Task: estimate the vdW-DF2 result for Bi2O8Sr3 (R-3m) (remark: doubtful).
Answer: hole eff. mass (directional harmonic avg.) 2.745 m0

Q: What does r²SCAN give for pseudocubic Si3P4 (P-43m)?
A: The hole eff. mass (directional harmonic avg.) is 0.314 m0, the Hill shear modulus is 62.62 GPa, the modulus of elasticity (Hill average) is 148.8 GPa, the C11 is 139.4 GPa and the C12 is 49.52 GPa.

Q: What does r2SCAN+SOC give for SSc4Se3Te2 (C2)?
A: The hole eff. mass (directional harmonic avg.) is 0.266 m0.

Task: estimate the r²SCAN result for BeHg3S4 (P-43m).
Answer: hole eff. mass (directional harmonic avg.) 0.885 m0